Calculated properties

A substitutional F impurity at the O site paired with an O-site vacancy (FO–VO) in θ-Al2O3 (charge 0, spin 1/2, on the O site with 3 Al at a mean 1.83 Å and the O site with 3 Al at a mean 1.79 Å, about C1 symmetry, nucleus: Al with 3 O at 1.78 to 1.84 Å and 1 Al at 2.46 Å, 2.46 Å from the atom with the most spin) was studied in r2SCAN on HSE06 geometries (remark: the isotropic part lacks core polarization), where its isotropic hyperfine parameter a for ²⁷Al equals 261 MHz and its axial part b of the aluminum-27 hyperfine interaction (A∥ = A_iso + 2b) equals 20.1 MHz.